Calculated properties

With rev-vdW-DF2, we obtain for solid Ta(C5H15N2Si)(NtBu)(NMe2)2 (C5H15N2Si has SMILES CN(C)[N-][Si](C)(C)C) (molecular crystal, SG P21/c, 8 f.u./primitive cell) a mean bond length ⟨d(Ta–N)⟩ of 2.051 Å, a nearest C–H distance between neighboring molecules of 2.67 Å, a shortest H···H contact between neighboring molecules of 2.17 Å, a shortest C···C contact between neighboring molecules of 3.49 Å and a nearest Ta–C distance between neighboring molecules of 4.24 Å.
Calculations on O_i at the Si core of the vacancy-type Frank partial in hexagonal SiC [P6<sub>3</sub>mc] (4H polytype, b = 1/4[0001], ξ along ⟨11-20⟩, faulted (0001) plane, lowest-energy core among those searched, 12.3 Å line length per defect) with DFT-r2SCAN yield a nearest-neighbor distance of O at the dislocation core, charge state 0 of 1.64 Å, a Löwdin charge on O at the dislocation core in charge state 0 of -0.80 e, a separation between the most favourable binding site and the centre of the dislocation core in charge state 0 of 1.1 Å and a Voronoi excess volume, before segregation, of its most favourable core site at charge 0 of 8.8 %.
With r2SCAN ΔSCF, we obtain for an O atom (bonded to 1 Si at 1.64 Å and 2 W at 2.05 to 2.24 Å; 2.1 Å from the defect's centre; 1.3 Å outside the electrode's outer plane) at a W vacancy (in the electrode's outer plane) in a stack of amorphous SiO2 between W(110) electrodes with 1.8 more O per nm² (remark: atoms' shifts narrowly missed their lab check; one small model of the interface; the stack has a lower, rebuilt form; the oxide's binding energies are probably too high) an O 1s CEBE (zero at E<sub>F</sub>, scale calibrated to one measured line) of 531.61 eV.
With DD-r2SCAN + one-dimensional multiphonon theory with HSE06 coupling, we obtain for Mg on Ga's site next to a vacancy of Ga in β-Ga2O3 [C2/m] (on the Ga site with 4 O neighbours at a mean 1.84 Å and the Ga site with 4 O neighbours at a mean 1.84 Å, net spin 2 μB at charge +2 and 1 μB at charge +1) (remark: the same atoms are lower as another defect; the host also self-traps holes; the repulsion is overstated; such values missed their lab check badly, and real capture can be far faster) a hole capture cross section by direct multiphonon emission at 300 K for the defect in charge state +1 of 4.1e-20 cm².
Calculations on the gas-phase dissociative electron attachment e⁻ + TeH(NHtBu) → TeH + NHtBu⁻ with r2SCAN-D4//ωB97X-D3(BJ) (remark: not checked against measurements) yield a reaction threshold energy from thermochemistry at 0 K of 1.12 eV.
Calculations on Ta incorporated on the Al sublattice (Ta<sub>Al</sub>) in wurtzite AlN [P6<sub>3</sub>mc] (charge -1, spin 3/2, about Cs symmetry, nucleus: Ta with 5 N at 2.08 to 2.79 Å, part of the defect and with the most spin) with DFT-HSE06 (remark: transition-metal guests' couplings missed their lab check; sensitive to the k-mesh; much of the isotropic part may be the PAW potential's error; the PAW potential made test molecules' isotropic parts too large; rough, as it's sensitive to the k-mesh; the orbital term is left out, and may be large; the isotropic part lacks core polarization; in a test radical the isotropic part was over 25% off the all-electron value) yield an A(¹⁸¹Ta) principal component (smallest in magnitude) of -18.6 MHz, a ¹⁸¹Ta hyperfine matrix eigenvalue with the middle absolute value of -97.1 MHz and a ¹⁸¹Ta hyperfine tensor principal value of largest magnitude of -110 MHz.
With optB88-vdW//rev-vdW-DF2, we obtain for EtCp adsorbed on Ni/Si-terminated NiSi(111) precovered with 1.9 (EtCp) per nm² (1.54 nm² cell) (remark: the same calculation in rev-vdW-DF2 missed its lab check on clean surfaces; the clean surface's cell may differ in width) a change in adsorbate binding energy from the clean surface (positive = weakened, negative = strengthened) of 0.04 eV.
Calculations on the reaction CoCp(CO)2* → Co(CO)2* + (Cp)* on Si-terminated CoSi2(111) precovered with 2.7 N(CH3)2 per nm² (1.49 nm² cell) with RPBE//rev-vdW-DF2 (remark: a lower path may have been missed; the saddle is mainly another motion than the bond's breaking; DFT didn't follow the whole path) yield an E<sub>TS</sub> − E(gas-phase reactant) of 1.63 eV.
Calculations on the second transition state in the aqueous cleavage of the Si-Si bond of SiH2-Si on an edge of a ten-atom cage cut from silicon and capped with H, as on a (100) face (a cluster model of silicon) by F⁻ with NH4⁺ (3 further explicit waters, etchant at 1 mol/L, its parts already together, associative path; at this point: Si-Si breaks) with ωB97M-V/SMD//B3LYP-D4 yield an IAO charge on the central Si atom of 0.92 e and an IAO-derived partial atomic charge on the Si being displaced of -0.42 e.
Calculations on the removal of one surface atom as ZrCl4(g) on structurally rearranged, initially clean (001) face of monoclinic ZrO<sub>2</sub> with 2.8 oxygen atoms per square nanometer each replaced by 2 Cl (1.07 nm² surface cell) with rev-vdW-DF2//r2SCAN+rVV10 (remark: not checked against measurements; a rebuilt layer, which a real surface needn't reach; an upper bound) yield an energy required for removal at the least strongly held site found, any ligands being taken from the surface of 3.93 eV.
With HSE06 on r2SCAN geometries, we obtain for an O atom (of a hydroxyl; neighbours Ga at 1.88 Å (which has 4 O), In at 2.17 Å (5 O); H at 0.983 Å; 0.98 Å from the defect) at an O vacancy holding two H (charge +2; as one H on metal and a hydroxyl; the missing O was bonded to 1 In and 2 Ga; nearest metals Ga at 1.9 Å, In at 1.9 Å, Ga at 3.1 Å, Ga at 3.2 Å and Ga at 3.6 Å) in amorphous multicomponent oxide with In, Ga and Zn cations in a mole ratio of 2:3:1 (remark: such values missed their lab check; a learned potential made the glass; includes a lasting rearrangement of the glass) a ¹⁷O quadrupolar coupling constant C_Q of 7.50 MHz and a quadrupolar asymmetry of 0.53.
Calculations on a surface Si atom (bonded to 3 N, and to F of the adsorbate; 0.1 Å above the adsorbate-free surface's top heavy atom) beside intact adsorbed HF on bare β-Si<sub>3</sub>N<sub>4</sub> (10-10) surface (surface concentration Γ = 0.76 nm⁻²) with r2SCAN+rVV10 (remark: at best metastable, as a reacted form is lower) yield a shortest Si-N bond distance of 1.65 Å, a longest Si-N bond distance of 1.66 Å and a surface–adsorbate Si–F bond length of 1.99 Å.
Calculations on W on Hf's site next to a vacancy of O in monoclinic HfO2 [P21/c] (on the O site with 4 Hf neighbours at a mean 2.20 Å, net spin 2 μB at charge 0 and 3 μB at charge -1, in a metastable form at charge -1) with DFT-HSE06 (remark: the host also self-traps holes; such energies were too low in their lab check) yield a vertical PL energy, valence band hole captured by the defect at q = -1 of 4.41 eV.
Calculations on the removal of one surface atom as GeBr2(g) on Br/Si<sub>0.5</sub>Ge<sub>0.5</sub>(100)-p(2×2) (buckled dimers) at 13.1 Br nm⁻², from the clean surface (1.23 nm² surface cell) with rev-vdW-DF2//r2SCAN+rVV10 (remark: not checked against measurements; a rebuilt layer, which a real surface needn't reach; an upper bound; one random arrangement of the alloy) yield an energy required for removal at the least strongly held site found, any ligands being taken from the surface of 0.90 eV.
With DFT-r2SCAN, we obtain for an In atom (bonded to 6 O; 3.57 Å from the defect) at an O vacancy holding one H (charge -1; as H on metal; the missing O was bonded to 1 In, 1 Ga and 1 Zn; nearest metals In at 1.7 Å, Ga at 1.8 Å, Ga at 2.7 Å, Ga at 3.1 Å and In at 3.7 Å) in amorphous multicomponent oxide with In, Ga and Zn cations in a mole ratio of 3:2:1 (remark: such values missed their lab check, which had only other elements; a learned potential made the glass; metals trap two of the electrons, and in HSE06 such forms are almost never as stable as charge +1; includes a lasting rearrangement of the glass) a ¹¹⁵In NMR quadrupolar coupling parameter C_Q of 294 MHz and a quadrupolar asymmetry of 0.58.
Calculations on cyclo[CH<sub>2</sub>CH<sub>2</sub>CH<sub>2</sub>CH<sub>2</sub>CH<sub>2</sub>]_ads → cyclo[CH<sub>2</sub>CH<sub>2</sub>CH<sub>2</sub>CH<sub>2</sub>CH]_ads + H_ads at the rhodium (100) surface with harmonic transition-state theory on rev-vdW-DF2 (remark: this method missed its lab check on barriers) yield a base-10 logarithm of the forward reaction rate constant in s⁻¹ at 200 °C of 8.9, a base-10 logarithm of the forward reaction rate constant in s⁻¹ at 300 °C of 9.5, a base-10 logarithm of the forward reaction rate constant in s⁻¹ at 400 °C of 10.0, a base-10 logarithm of the per-site reverse rate constant in s⁻¹ at 300 °C and unit coverages of 7.5 and a log10 of the reactive sticking probability at 300 °C of -0.8.
Calculations on the reaction O(surface) + H2S(g) → S(surface) + H2O(g) on initially bare α-Al2O3(1-102), after replacing 1.6 O per nm² by S (1.22 nm² surface cell) with RPBE//r2SCAN+rVV10 (remark: not checked against measurements) yield a mean ΔE<sub>rxn</sub> from zero up to this coverage of 0.62 eV and an incremental reaction energy, averaged from 0.8 per nm² up to this coverage of 0.64 eV.
With harmonic transition-state theory on r2SCAN+rVV10//rev-vdW-DF2, we obtain for cyclo[C(CH<sub>3</sub>)(SiI)CHCHCHCH]* → cyclo[C(CH<sub>3</sub>)(Si)CHCHCHCH]* + I* on the Sc/Si-terminated ScSi(010) surface (axes c < a < b) (remark: the same calculation in rev-vdW-DF2 missed its lab check on barriers) a base-10 logarithm of the forward reaction rate constant in s⁻¹ at 200 °C of 12.1, a base-10 logarithm of the forward reaction rate constant in s⁻¹ at 300 °C of 12.2, a base-10 logarithm of the forward reaction rate constant in s⁻¹ at 400 °C of 12.3 and a base-10 logarithm of the per-site reverse rate constant in s⁻¹ at 300 °C and unit coverages of -11.6.
Calculations on Mn6/Ti(0001) (energetically preferred 3D or upright adsorption geometry) with DFT-PBEsol (remark: includes a change of the slab's own moment; the program warned about an electronic state; the slab's magnetism may be an artefact; its magnetic state differs between methods) yield a minimum Mn–Mn distance within the cluster of 2.42 Å, a min. distance to a surface titanium atom of 2.26 Å, a net spin magnetisation of the cluster by Hirshfeld partitioning of 15.2 μ_B and a cluster–support adhesion energy, E<sub>adh</sub> (gas-phase cluster fixed in the adsorbed geometry as reference, positive for binding) of 13.85 eV.
With r2SCAN+rVV10//rev-vdW-DF2, we obtain for the surface step Ir(acac)3* → Ir(acac)2* + acac* on a slab of Ir(111) carrying 3.7 preadsorbed CH<sub>3</sub> per nm² (1.61 nm² cell, acac: acetylacetonate) (remark: the same calculation in rev-vdW-DF2 missed its lab check on clean surfaces' barriers; the clean surface was searched harder than the layer; DFT didn't follow the whole path; the clean surface's value is doubtful) a TS energy shift, covered minus clean surface, gas-referenced of 0.62 eV.
Calculations on an isolated Zn adatom at a close-packed step edge of Au(100) with transition-state theory on RPBE with r2SCAN+rVV10's prefactor (remark: the same calculation in r2SCAN+rVV10 missed its lab check on barriers) yield a hop frequency per pathway along the bottom of the step at 25 °C of 700000 s⁻¹, a hop frequency per pathway along the bottom of the step at 100 °C of 1.6e+07 s⁻¹, a hop frequency per pathway along the bottom of the step at 250 °C of 6e+08 s⁻¹ and a hop frequency per pathway along the bottom of the step at 400 °C of 4.4e+09 s⁻¹.
Calculations on the reaction PH3(g) → PH2* + H* (dissociative adsorption) at the two atoms of one dimer (bare As and bare As) on clean AlAs(001)-c(4×4)β (central dimer of the block, 1.28 nm² supercell) with r2SCAN+rVV10 (remark: its k-points omit Γ, so the gap may be too wide) yield an ε<sub>HOMO</sub> of the starting slab relative to the vacuum level of -5.33 eV and an E<sub>LUMO</sub> of the slab vs. vacuum (before the step) of -4.15 eV.
Calculations on an O atom (bonded to 2 Ga and 1 Zn; 3.63 Å from the defect) at interstitial H (charge -1; as a hydroxyl; nearest metals Ga at 2.5 Å, Ga at 2.8 Å, Ga at 2.8 Å, Ga at 2.8 Å and Zn at 3.2 Å) in amorphous gallium zinc oxide with an atomic Ga:Zn ratio of 5:1 with LAK on r2SCAN geometries (remark: such values missed their lab check; a learned potential made the glass; metals trap two of the electrons) yield a ¹⁷O quadrupolar coupling constant C_Q of 5.37 MHz.
With DFT-PBEsol, we obtain for the band of the O-H stretch of weakly hydrogen-bonded OH bonded to three In (one mode per cell) at the reacting site after the step O-H* + HfCl4 → O-HfCl3* + HCl on hydroxylated bixbyite In<sub>2</sub>O<sub>3</sub>(111) surface with 3.4 bridging OH/nm² (cell area 1.8 nm²) (remark: such values missed their lab check in r2SCAN+rVV10; the product may have lower forms) a harmonic frequency of 3436 cm⁻¹.